[HSE06] NaAg2AsO4 (I-42m): calculated smallest direct gap = 2.319 eV
[r2SCAN] Rb2Cd2OSe2 (C2/m), (010) slab, 4.3 Å thick film: calculated smallest direct gap = 1.791 eV